Crystal; Space group; System; Functional; Remark; Result
hydroxylated β-Ga2O3(010) (5.8 terminal OH/nm², 5.8 bridging OH/nm²); -; "surface Ga atom (bonded to 5 O, and to O of the adsorbate; 1.7 Å below the adsorbate-free surface's top heavy atom) beside the adsorbed product of the step O-Sn(NMe2)3* + H2O → O-Sn(NMe2)2(OH)* + HNMe2 (earlier: Sn(NMe2)4 binds at O-H and loses NMe2 as HNMe2), coverage 0.73 per nm²"; HSE06 ΔSCF on r2SCAN+rVV10 geometries; "its lab check passed, but had no case like this; the product may have lower forms"; core-level Ga 2p3/2 binding-energy shift (relative to the substrate's own line) -0.10 eV
rutile SnO2; P42/mnm; Mn on Sn's site, charge 0, spin 3/2, about D2h symmetry, nucleus: Sn with 6 O at 2.06 to 2.09 Å, 3.69 Å from the atom with the most spin, mean of 4 alike; HSE06; the isotropic part lacks core polarization; "isotropic ¹¹⁹Sn hyperfine coupling a -23.2 MHz; axial ¹¹⁹Sn hyperfine coupling b (A∥ = a + 2b) -0.78 MHz"
Re; P63/mmc; free-standing (0001) nanofilm (thickness 0.89 nm), 4 atomic layers, 300 K, current along [11-20]; PBEsol on rescaled r2SCAN geometries; not checked against measurements; "ballistic conductance per width 13.0 G₀/nm; ballistic conductance per cross-sectional area 1.13 ×10¹⁵ S/m²; ratio to the bulk's ballistic conductance per area 0.981; ratio to the bulk's conductivity (at the same constant relaxation time) 1.23"
adsorbate-free Cu (111) facet; -; "N atom (in NH; bonded to H, and to 3 Cu of the surface) of the adsorbed product of the step NH2* → NH* + H* (earlier: NH2 is adsorbed alone), coverage 1.14 per nm²"; r2SCAN on r2SCAN+rVV10 geometries; the product may have lower forms; "Bader charge of N (ground state) -1.21 e; Bader charge of N (with the core hole, counting its charge) -1.23 e; adsorbate's gain of Bader electrons with the core hole (which overstates the charge transfer) 0.83"
a-InGaZnO (In:Ga:Zn = 1:2:1); -; "Zn atom (with a share of the trapped electrons; neighbours O at 1.94, 1.97 and 2.00 Å; nearest metal Ga at 2.51 Å; 1.54 Å from the defect) at an O vacancy (charge 0; the missing O was bonded to 2 In and 1 Ga; nearest metals Zn at 1.5 Å, Ga at 1.8 Å, In at 2.2 Å, In at 2.4 Å and In at 3.7 Å)"; LAK on r2SCAN geometries; "such values missed their lab check; a learned potential made the glass"; "quadrupole coupling C_Q of ⁶⁷Zn 12.3 MHz; field-gradient asymmetry η 0.73"
conversion of NH2OH and Ge(OH)(GeH3)3 to Ge(OH)(GeH3)2(ONH2) and GeH4 in an aqueous medium; -; undissociated molecules at 1 mol/L in pure water, no explicit solvent; r2SCAN-D4/SMD//B3LYP-D4; checked against only a few measurements; Gibbs energy of reaction at 25 °C -5.6 kJ/mol
wurtzite AlN; P63mc; Mn on Al's site, charge +1, spin 3/2, about Cs symmetry, nucleus: Al with 4 N at 1.87 to 1.94 Å, 3.05 Å from the atom with the most spin, mean of 2 alike; PBEsol on HSE06 geometries; the isotropic part lacks core polarization; "isotropic ²⁷Al hyperfine coupling a 4.50 MHz; axial ²⁷Al hyperfine coupling b (A∥ = a + 2b) 0.84 MHz"
Pd2Al3 intermetallic; P-3m1; freestanding nanowire (growth direction [2-1-10], diameter 1.2 nm), 30 atoms per repeat, as Al18Pd12, 300 K, current along the wire; PBEsol + non-self-consistent spin-orbit coupling on rescaled r2SCAN geometries; not checked against measurements; "ballistic conductance 6.43 G₀; ballistic conductance per cross-sectional area 0.443 ×10¹⁵ S/m²; ratio to the bulk's ballistic conductance per area 0.797; ratio to the bulk's conductivity (at the same constant relaxation time) 0.484"
amorphous Ga-Zn oxide (Ga:Zn = 1:5); -; "O atom (bonded to 2 Ga and 1 Zn; 3.68 Å from the defect) at an O vacancy (charge +2; the missing O was bonded to 1 Ga and 3 Zn; nearest metals Zn at 2.2 Å, Zn at 2.4 Å, Zn at 2.8 Å, Ga at 2.9 Å and Ga at 3.1 Å)"; LAK on r2SCAN geometries; "such values missed their lab check; a learned potential made the glass; includes a lasting rearrangement of the glass"; quadrupole coupling C_Q of ¹⁷O 5.15 MHz
reaction SiCl* + H* → HCl* + Si* on Ni-terminated δ-Ni2Si(100) (axes b < a < c) precovered with 15.3 Si per nm²; -; 1.05 nm² cell; rev-vdW-DF2; "this method missed its lab check on clean surfaces' barriers; the barrier may be too high, as the path starts above the reactants' lowest state"; reverse activation barrier from the separately adsorbed products 0.48 eV
an extra H atom in amorphous Ru37Ta37N26; -; mean over cells, most stable site half filled in equilibrium with ideal H2 gas; r2SCAN; "not checked against measurements; a learned potential made the glass"; "log10 of the gas pressure in bar (25 °C) -3.0; log10 of the gas pressure in bar (100 °C) -1.1; log10 of the gas pressure in bar (400 °C) 2.5"
reactant complex of the gas-phase protolysis SiH(N(CH3)2)(OH)2 + H2O → Si(N(CH3)2)(OH)3 + H2; -; singlet; ωB97X-D3(BJ); -; "Si-H distance (bond that the reaction breaks) 1.48 Å; Si-H Mayer bond order (bond that the reaction breaks) 0.95; H-O distance (bond that the reaction breaks) 0.97 Å; H-O Mayer bond order (bond that the reaction breaks) 0.97; Si-O distance (bond that the reaction forms) 3.51 Å; Si-O Mayer bond order (bond that the reaction forms) 0.03"